According to DFT (PBE), an Al2GaIn2Sb5(11-20) slab (space group R3m, No. 160) (4.5 Å thick layer) has an average nearest-neighbor distance of 2.704 Å, a z_max − z_min of the slab's atomic positions of 3.161 Å and a shortest interatomic distance d_min of 2.642 Å. At the DFT (PBE) level, the (111) surface of L12 MnPt3 (space group Pm-3m) (9.1 Å film) shows an average nearest-neighbor distance of 2.736 Å, a z_max − z_min of the slab's atomic positions of 6.849 Å and a shortest interatomic distance d_min of 2.714 Å. At the DFT (PBE) level, an AuCuSn2(010) slab (space group Imm2, No. 44) (16.0 Å thick layer) shows an average nearest-neighbor distance of 2.679 Å, a z_max − z_min of the slab's atomic positions of 15.76 Å and a shortest interatomic distance d_min of 2.500 Å. According to DFT-LDA, a NbW(100) slab (space group Cmmm, No. 65) (6.4 Å thick layer) has an average nearest-neighbor distance of 2.631 Å, a z_max − z_min of the slab's atomic positions of 4.743 Å and a shortest interatomic distance d_min of 2.595 Å. According to DFT (PBE), a Ge2N2O(110) slab (space group Imm2, No. 44) (5.9 Å thick layer) has an average nearest-neighbor distance of 1.790 Å, a z_max − z_min of the slab's atomic positions of 3.952 Å and a shortest interatomic distance d_min of 1.756 Å. According to PBE+D3(BJ), a 2D sheet of AsGaP2 (space group Cm, No. 8) (2 ML) has an average nearest-neighbor distance of 2.344 Å, a vertical height h between the lowest and highest atoms of 11.03 Å and an average spacing between adjacent layers of 5.974 Å. At the DFT (PBEsol) level, the (0001) surface of dhcp Co (space group P63/mmc) (6.0 Å film) shows an average nearest-neighbor distance of 2.407 Å, a z_max − z_min of the slab's atomic positions of 3.894 Å and a shortest interatomic distance d_min of 2.407 Å. According to PBE+D3(BJ), a sheet of Ga2TeSe (space group Cm) (2 layers) has an average nearest-neighbor distance of 2.510 Å, a vertical height h between the lowest and highest atoms of 12.66 Å and an average spacing between adjacent layers of 7.232 Å. At the r2SCAN+D3(BJ) level, a 2D sheet of tetradymite-type Bi2Se2Te (2 ML) shows an average nearest-neighbor distance of 2.939 Å, a vertical height h between the lowest and highest atoms of 17.22 Å and an average spacing between adjacent layers of 9.965 Å. According to DFT (PBE), a MoNW(110) slab (space group P2/m, No. 10) (4.9 Å thick layer) has an average nearest-neighbor distance of 2.004 Å, a z_max − z_min of the slab's atomic positions of 3.689 Å and a shortest interatomic distance d_min of 1.971 Å. At the DFT (PBEsol) level, a rock-salt barium oxide(110) slab (5.9 Å thick layer) shows an average nearest-neighbor distance of 2.664 Å, a z_max − z_min of the slab's atomic positions of 3.719 Å and a shortest interatomic distance d_min of 2.629 Å. At the DFT (PBEsol) level, an Ag2NiSn(100) slab (space group P4/nmm, No. 129) (8.3 Å thick layer) shows an average nearest-neighbor distance of 2.631 Å, a z_max − z_min of the slab's atomic positions of 6.713 Å and a shortest interatomic distance d_min of 2.507 Å. According to DFT (PBE), a CoIrSi2(001) slab (space group P21, No. 4) (9.2 Å thick layer) has an average nearest-neighbor distance of 2.358 Å, a z_max − z_min of the slab's atomic positions of 7.571 Å and a shortest interatomic distance d_min of 2.299 Å. According to DFT (PBEsol), the (100) surface of NbRuAl2 (space group I-4m2) (5.9 Å film) has an average nearest-neighbor distance of 2.633 Å, a z_max − z_min of the slab's atomic positions of 4.087 Å and a shortest interatomic distance d_min of 2.529 Å. According to DFT (PBEsol), a (010) slab of hafnia (HfO2) (space group Pca21, No. 29) (10.0 Å thick layer) has an average nearest-neighbor distance of 2.043 Å, a z_max − z_min of the slab's atomic positions of 9.181 Å and a shortest interatomic distance d_min of 1.959 Å. According to DFT (PBE), a PbPdSr4(100) slab (space group Pmn21, No. 31) (5.3 Å thick layer) has an average nearest-neighbor distance of 3.081 Å, a z_max − z_min of the slab's atomic positions of 3.073 Å and a shortest interatomic distance d_min of 2.943 Å. At the PBE+D3(BJ) level, a 2D sheet of NbSbSe4 (space group P2/m, No. 10) (1 ML) shows an average nearest-neighbor distance of 2.627 Å, a vertical height h between the lowest and highest atoms of 3.169 Å, an a of 3.678 Å and a b-axis length of 6.743 Å. At the DFT (PBEsol) level, the (010) surface of MoAg (space group P21/m) (6.1 Å film) shows an average nearest-neighbor distance of 2.537 Å, a z_max − z_min of the slab's atomic positions of 4.292 Å and a shortest interatomic distance d_min of 2.377 Å. According to DFT-LDA, a trigonal tellurium(10-11) slab (11.6 Å thick layer) has an average nearest-neighbor distance of 2.870 Å, a z_max − z_min of the slab's atomic positions of 10.03 Å and a shortest interatomic distance d_min of 2.723 Å. According to r2SCAN meta-GGA, a CaCuP(11-20) slab (space group P63/mmc, No. 194) (4.0 Å thick layer) has an average nearest-neighbor distance of 2.404 Å, a z_max − z_min of the slab's atomic positions of 1.850 Å and a shortest interatomic distance d_min of 2.204 Å. According to DFT (PBEsol), a tetragonal stannous fluoride(001) slab (8.2 Å thick layer) has an average nearest-neighbor distance of 2.087 Å, a z_max − z_min of the slab's atomic positions of 6.901 Å and a shortest interatomic distance d_min of 2.083 Å. According to DFT (PBEsol), the (11-20) surface of CsBiF6 (space group R-3) (8.0 Å film) has an average nearest-neighbor distance of 2.140 Å, a z_max − z_min of the slab's atomic positions of 7.273 Å and a shortest interatomic distance d_min of 2.000 Å. According to DFT (PBEsol), the (110) surface of TiCo (space group Pm-3m) (6.2 Å film) has an average nearest-neighbor distance of 2.462 Å, a z_max − z_min of the slab's atomic positions of 4.262 Å and a shortest interatomic distance d_min of 2.369 Å. At the DFT (PBE) level, the (100) surface of IrNiGe2 (space group Pmn21) (7.3 Å film) shows an average nearest-neighbor distance of 2.400 Å, a z_max − z_min of the slab's atomic positions of 5.608 Å and a shortest interatomic distance d_min of 2.359 Å.